Computed values

rhombohedral Sc₆PuO₁₂ (scandium plutonium oxide) [#148] by r²SCAN -> computed bandgap 0.96 eV
monoclinic MnFe₃Te₄ (manganese iron telluride) [#8] by r²SCAN -> distance to the convex hull 107 meV/atom, cohesive energy 3.43 eV atom⁻¹, density 5.62 g/cm^3, formation energy with SOC -0.137 eV atom⁻¹